Compound, Symmetry, Method, Formation energy per atom [eV per atom]
ordered PbS0.625Se0.375, "Cm, no. 8", LDA, -0.57